First-principles data

| Formula | Space group | Theory | Result |
|---|---|---|---|
| wurtzite-derived BeSiN₂ | - | the study of doping limits (r2SCAN+rVV10, against HSE06's band edges) | p-type doping limit above the VBM 1.57 eV; n-type doping limit below the CBM 1.70 eV |
| PrAsO₃ | P2₁/c | the study of doping limits (r2SCAN+rVV10, against HSE06's band edges) | p-type doping limit above the VBM 0.71 eV; n-type doping limit below the CBM 1.36 eV |
| Ba5Sb2O2 | Pnma | the study of doping limits (r2SCAN, against HSE06's band edges) | p-type doping limit above the VBM 0.43 eV; n-type doping limit below the CBM -0.16 eV |
| Ba₃Rh(CN)₃ | P6₃/m | the study of doping limits (r2SCAN+rVV10, against HSE06's band edges) | p-type doping limit above the VBM -0.19 eV |